Calculated properties

ZrO2 (polar orthorhombic Pca2₁) doped with Y on 6.25% of the cation sublattice and charge-balanced by vacancies on 1.56% of O sites, (001)-oriented film at +3% biaxial strain, single Zr30Y2O63 special quasirandom structure | r2SCAN+rVV10 | mean qB(Y): 2.25 e | mean qB(Zr): 2.69 e | mean qB(O): -1.35 e